r²SCAN+rVV10 run on 3C-SiC(001) (2×1), H-covered apart from the site, reaction GeH4(g) → GeH3* + H* (dissociative adsorption) at the two atoms of one dimer (bare Si and bare Si), surface supercell of 1.52 nm² (remark: this method missed its lab check on barriers) finished: activation energy from the adsorbed state = 0.20 eV, ETS − E(separated reactants) = -0.33 eV, reverse activation barrier Ea(rev) = 2.89 eV, max(Ej − Ei) over all states i and later states j of the reaction path = 0.20 eV
r²SCAN+rVV10 run on Ge(100)-(2×1) with one SH and one H on each dimer, all SH on the same side of the dimer row, etch step (*Ge)2(*GeH)Ge(SH) + H2O(g) + H2O(g) → (*Ge)(*GeH)Ge(OH)(SH) + *GeH + H2O(g) (H2O breaking the Ge-Ge back bond, with a second H2O as the proton's relay), one Ge atom whose starting neighbours are S at 2.26, Ge at 2.45, Ge at 2.46 and Ge at 2.50 Å, A = 1.28 nm² (remark: this method missed its lab check on barriers) finished: activation energy from the adsorbed state = 2.09 eV, ETS − E_separated reactants = 1.07 eV, activation energy of the reverse reaction, measured from the adsorbed products = 0.95 eV